First-principles data

the gas-phase dissociation RuI2(CO)⁻ → RuI(CO) + I⁻ / ωB97M-V//ωB97X-D3(BJ) (remark: not checked against measurements; a ground state's spin is unsure) / dissociation energy (T = 0 K) 2.68 eV
gas-phase reaction TaHF2⁻ → TaHF⁻ + F / ωB97M-V//ωB97X-D3(BJ) (remark: not checked against measurements) / dissociation energy (T = 0 K) 6.61 eV
the gas-phase dissociation Ni(NH2)⁻ → Ni + NH2⁻ / ωB97M-V//ωB97X-D3(BJ) (remark: not checked against measurements; the double hybrid and the other functionals disagree; a ground state's spin is unsure) / dissociation energy (T = 0 K) 2.86 eV
gas-phase dissociation GaCl2(NMe3)⁻ → GaCl(NMe3)⁻ + Cl / ωB97M-V//ωB97X-D3(BJ) (remark: not checked against measurements) / dissociation energy (T = 0 K) 5.05 eV
gas-phase dissociation AlMe2(OH)⁻ → AlMe(OH) + CH3⁻ / ωB97M-V//ωB97X-D3(BJ) (remark: not checked against measurements; the ion is at best metastable) / dissociation energy (T = 0 K) 3.33 eV
the gas-phase dissociation AlH3⁻ → AlH2 + H⁻ / ωB97M-V//ωB97X-D3(BJ) (remark: not checked against measurements) / dissociation energy (T = 0 K) 3.13 eV
gas-phase fragmentation of precursor ion GaF(NH2)⁺ to product ion GaF⁺ and neutral NH2 / ωB97M-V//ωB97X-D3(BJ) (remark: not checked against measurements) / dissociation energy (T = 0 K) 3.90 eV
the gas-phase dissociation GeH2(PH3)⁻ (in loosely held pieces) → GeH2⁻ + PH3 / ωB97M-V//ωB97X-D3(BJ) (remark: not checked against measurements) / dissociation energy (T = 0 K) 0.15 eV
gas-phase dissociation Hdmap⁺ → CH2NMe2 + CH3CHOH⁺, parent molecule: 1-dimethylamino-2-propanol / ωB97M-V//ωB97X-D3(BJ) (remark: not checked against measurements) / dissociation energy (T = 0 K) 2.43 eV
gas-phase dissociation MoCp(NH2)2⁺ → Mo(NH2)2⁺ + Cp / ωB97M-V//ωB97X-D3(BJ) (remark: not checked against measurements; a ground state's spin is unsure) / dissociation energy (T = 0 K) 4.30 eV
gas-phase dissociation Cu(acac)(PF3)⁻ → Cu(acac)⁻ + PF3, acac: acetylacetonato / ωB97M-V//ωB97X-D3(BJ) (remark: not checked against measurements) / dissociation energy (T = 0 K) 1.29 eV
the gas-phase dissociation Mo(O)HCl⁺ (rearranged) → MoHCl⁺ (rearranged) + O / ωB97M-V//ωB97X-D3(BJ) (remark: not checked against measurements) / dissociation energy (T = 0 K) 6.10 eV